Q: What does r2SCAN+rVV10 give for In2CaTe4 in I-4?
A: The CBM effective mass is 0.45 m₀.

Q: What does DFT-r2SCAN give for Ti2FeNi in P4/mmm?
A: The absorption cross section per unit volume of a small sphere in water from 400 to 700 nm is 11 μm²/μm³ and the absorption cross section per unit volume of a small sphere in water from 700 to 1350 nm is 6.4 μm²/μm³.

Q: What does DFT-r2SCAN give for Pt4NbCa2Ge3 in P-4m2?
A: The computed electronic band gap is 0.00 eV.

Task: estimate the r2SCAN+rVV10 shifted to the HSE06 gap result for PuSrRbBr6 in P-31c.
Answer: optical absorption edge at 1 μm⁻¹ (direct transitions only) 5.45 eV, computed E_onset − E_g 1.91 eV, optical absorption edge at 10 μm⁻¹ (direct transitions only) 6.12 eV, direct optical absorption coefficient α at λ = 589 nm 0.00 per μm and theoretical maximum power conversion efficiency of a 0.5 μm thick solar cell from direct absorption 0.1 %